First-principles data

compound, system, theory, harmonic vibrational frequency [cm^-1], ν_anh (Morse estimate) [cm^-1], harmonic vibrational frequency upon H-to-D isotopic substitution [cm^-1]
(2×1) Si(001) with H termination everywhere else, "band of the Ge-H stretch of GeH bonded to Ge and two Si (one mode per cell) at the reacting site before the step Br* + H* → HBr(g) (at the two atoms of one dimer (Ge-Br and Ge-H)), 2.4 nm² cell", r²SCAN+rVV10, 2087, 2007, 1486